DFT results

Crystal; Case; Theory; Remark; Magnetic moment of the Mn solute [μB]
Mn-doped Σ11(113)[11̄0] symmetric tilt grain boundary in bcc Mo; dopant on Mo site, 3.04 dopant atoms/nm²; DFT (PBEsol); the functionals differ on the solute's moment; 0.00